Computed values

elementary step CCHCHCHCC* + * → CCHCHCHC* + C* on Ru(0001); rev-vdW-DF2 (remark: this method missed its lab check); activation barrier from the adsorbed reactant: 0.91 eV
the reaction SiI2CH3* → CH3* + SiI2* on Mo(110); RPBE//rev-vdW-DF2 (remark: a reactant or product has no intact minimum; further bonds break past the saddle); activation barrier from the adsorbed reactant: 1.25 eV
surface reaction RhCl(PF3)2_ads → Rh(PF3)2_ads + Cl_ads on Rh(111) with 6.4 × 10¹⁴ cm⁻² of preadsorbed Cl, 1.57 nm² cell; r²SCAN+rVV10//rev-vdW-DF2 (remark: the same calculation in rev-vdW-DF2 missed its lab check on clean surfaces' barriers; the slab's lower magnetic state isn't used); activation barrier from the adsorbed reactant: 0.47 eV; energy of the transition state less that on the clean surface, both relative to the gas: 1.99 eV